When an In2S3 monolayer (α-In2Se3 prototype) (uniform polarization reversal at fixed lattice, starting with the fourfold metal below and sixfold above, s is the path length over all atoms) is calculated with r²SCAN+rVV10 (remark: not checked against measurements), the energy relative to the start at s = 0.39 Å is 6.7 meV per 5-atom cell, the energy relative to the start at s = 0.83 Å is 20.3 meV per 5-atom cell, the energy relative to the start at s = 1.35 Å is 22.4 meV per 5-atom cell, the energy relative to the start at s = 1.73 Å is 5.6 meV per 5-atom cell, the energy relative to the start at s = 2.15 Å is -20.3 meV per 5-atom cell and the energy relative to the start at s = 2.63 Å is -24.8 meV per 5-atom cell.